Computed values

* MgCd7Te8 (Fmm2), Sb substituting for Te (site 1 of 4), 1 in 24: DFT (r2SCAN) lattice parameter a 9.260 Å, unit-cell edge length b 18.46 Å, c 13.11 Å, average distance from the dopant site to its 4 nearest neighbors 2.762 Å, lattice volume change on a per-atom basis -0.103 %
* L12 Fe3Pt (Pm-3m, cubic), gallium incorporated on the iron sublattice, 1 in 24: DFT (PBEsol) lattice parameter a 3.675 Å, average distance from the dopant site to its 12 nearest neighbors 2.623 Å, lattice volume change on a per-atom basis 0.144 %
* Li2H4O2BrI (Pmm2): DFT (PBEsol) lattice parameter a 4.188 Å, unit-cell edge length b 6.174 Å, c 5.292 Å
* Mg2AuAg (P4/mmm), Ca substituting for Mg, 1 in 16: DFT (r2SCAN) lattice parameter a 4.637 Å, c 3.369 Å, average distance from the dopant site to its 8 nearest neighbors 2.974 Å, lattice volume change on a per-atom basis 2.281 %